First-principles data

r²SCAN run on Ca3VN3 in No. 63 finished: electric field gradient V_zz at V = 13.4 ×10²¹ V/m², asymmetry parameter η of the V EFG tensor = 0.61, abs(C_Q) for V = 16.9 MHz, max. NQR freq. (V) = 3.47 MHz
r2SCAN+rVV10 run on RbCuPS4 in No. 140 finished: electric field gradient V_zz at Rb = 3.73 ×10²¹ V/m², asymmetry parameter η of the Rb EFG tensor = 0.00, abs(C_Q) for Rb = 12.0 MHz, max. NQR freq. (Rb) = 6.02 MHz, electric field gradient V_zz at Cu = -2.40 ×10²¹ V/m², asymmetry parameter η of the Cu EFG tensor = 0.31